{"compound": "Nb2V3Pt", "space_group": "Cmmm, orthorhombic", "method": "r2SCAN", "density of states within about 0.2 eV of the Fermi level [states/eV per atom]": 0.826}
{"compound": "LuCo5", "space_group": "P6/mmm, hexagonal", "method": "WC", "density of states within about 0.2 eV of the Fermi level [states/eV per atom]": 1.578, "spin polarisation near the Fermi level [%]": -78.25, "largest spin moment on one atom [μB]": 1.539}
{"compound": "Cr8Ni", "space_group": "I4/mmm, tetragonal", "method": "r2SCAN", "density of states within about 0.2 eV of the Fermi level [states/eV per atom]": 1.101}
{"compound": "B2 PtTi", "space_group": "Pm-3m, cubic", "system": "at 16 GPa", "method": "PBEsol", "density of states within about 0.2 eV of the Fermi level [states/eV per atom]": 1.310, "mean Fermi velocity [10⁵ m/s]": 4.234, "elastic constant C11 [GPa]": 212.9, "elastic constant C12 [GPa]": 302.4, "elastic constant C44 [GPa]": 77.76}
{"compound": "CeCo3B2", "space_group": "P6/mmm", "method": "r2SCAN", "density of states within about 0.2 eV of the Fermi level [states/eV per atom]": 0.496}
{"compound": "Nb2Ni", "space_group": "P4/nmm, tetragonal", "method": "r²SCAN+rVV10", "density of states within about 0.2 eV of the Fermi level [states/eV per atom]": 0.919}
{"compound": "BaZnSb2", "space_group": "I4/mmm", "method": "LDA", "density of states within about 0.2 eV of the Fermi level [states/eV per atom]": 0.159}
{"compound": "Co3Cu3Al2", "space_group": "Amm2", "system": "+1.5% biaxial strain in the (001) plane, other dimensions held", "method": "PBEsol", "density of states within about 0.2 eV of the Fermi level [states/eV per atom]": 0.939, "spin polarisation near the Fermi level [%]": -52.82, "largest spin moment on one atom [μB]": 1.023, "energy relative to the unstrained cell [meV/atom]": 6.023, "mean in-plane stress, positive in tension [GPa]": 5.698}